Task: estimate the harmonic transition-state theory on rev-vdW-DF2 result for Ta(CH₃O)₂N* decomposition to Ta(CH₃O)N* and CH₃O* over the N-terminated (10-11) facet of epsilon-TaN (remark: this method missed its lab check on barriers; an earlier saddle may be higher).
Answer: log10 of the forward rate constant in s⁻¹ (200 °C) 3.9, log10 of the forward rate constant in s⁻¹ (300 °C) 5.6, log10 of the forward rate constant in s⁻¹ (400 °C) 6.8 and log10 of the backward rate constant in s⁻¹ (300 °C, per site at unit coverages) 6.0

Q: What does harmonic transition-state theory on RPBE//rev-vdW-DF2 give for the surface reaction CH₃CHCH₂_ads → CH₂CHCH₂_ads + H_ads on single-crystal Ir(111)?
A: The log10 of the forward rate constant in s⁻¹ (200 °C) is 6.5, the log10 of the forward rate constant in s⁻¹ (300 °C) is 7.6, the log10 of the forward rate constant in s⁻¹ (400 °C) is 8.4, the log10 of the backward rate constant in s⁻¹ (300 °C, per site at unit coverages) is 5.1 and the log10 of the reaction probability per collision from the gas (300 °C) is -7.3.

Task: estimate the harmonic transition-state theory on optB88-vdW//rev-vdW-DF2 result for H transfer to the surface (SiH₃N(CH₃)₂* → SiH₂N(CH₃)₂* + H*) on the Si-terminated (112) slab of tetragonal MoSi₂ with a preadsorbed O layer of 12.1 atoms nm⁻² (cell cross-section 1.24 nm^2) (remark: the same calculation in rev-vdW-DF2 missed its lab check on clean surfaces' barriers; the surface itself rearranges; the layer has a lower arrangement that the search missed; may include a further rebuilding of the surface; may be too fast, as any rise to the separated fragments isn't counted).
Answer: log10 of the forward rate constant in s⁻¹ (200 °C) -0.9, log10 of the forward rate constant in s⁻¹ (300 °C) 1.6 and log10 of the forward rate constant in s⁻¹ (400 °C) 3.4

Q: What does harmonic transition-state theory on optB88-vdW//rev-vdW-DF2 give for the reaction CH3CHOH* → CH3CHO* + H* on Rh(111) (remark: the same calculation in rev-vdW-DF2 missed its lab check on barriers)?
A: The log10 of the forward rate constant in s⁻¹ (200 °C) is 7.2, the log10 of the forward rate constant in s⁻¹ (300 °C) is 8.2, the log10 of the forward rate constant in s⁻¹ (400 °C) is 9.0 and the log10 of the backward rate constant in s⁻¹ (300 °C, per site at unit coverages) is 5.4.